{"compound": "Na2Ti2Sb2O", "space_group": "No. 139", "method": "optB88-vdW", "spin moment of Ti [μB]": 0.13}
{"compound": "A15 Ti3Ir", "space_group": "No. 223", "method": "optB88-vdW", "spin moment of Ti [μB]": 0.00}
{"compound": "β-Ti3Au", "space_group": "Pm-3n", "method": "HSE06", "spin moment of Ti [μB]": 0.53}
{"compound": "Na2Ti2As2O", "space_group": "No. 139", "method": "LAK", "spin moment of Ti [μB]": 0.53}
{"compound": "rhombohedral TiF3", "space_group": "R-3c", "method": "rev-vdW-DF2", "spin moment of Ti [μB]": 0.72}
{"compound": "GdFeO3-type YTiO3", "lab value": "ordered moment 0.77 μB (powder, for Ti, low temperature, neutron diffraction)", "method": "revPBE", "spin moment of Ti [μB]": 0.65}
{"compound": "B19 TiPt", "method": "rVV10", "spin moment of Ti [μB]": 0.00}
{"compound": "Magnéli phase tetratitanium heptoxide", "method": "r2SCAN+U", "spin moment of Ti [μB]": 0.61}
{"compound": "TiNiSb", "space_group": "No. 216", "method": "r2SCAN+D4", "spin moment of Ti [μB]": 0.43}
{"compound": "CdI2-type titanium dichloride", "method": "r2SCAN+U+rVV10", "remark": "it relaxed far from the starting structure", "spin moment of Ti [μB]": 1.54}
{"compound": "B2 TiFe", "method": "vdW-DF2", "spin moment of Ti [μB]": 0.00, "spin moment of Fe [μB]": 0.00}
{"compound": "B19 TiPd", "method": "optB88-vdW", "spin moment of Ti [μB]": 0.00}